Within HSE06@PBE, the (11-20) facet of CuPt-ordered GaP0.5As0.5 (8.0 Å thin film) is found to have an electron affinity of 3.7 eV.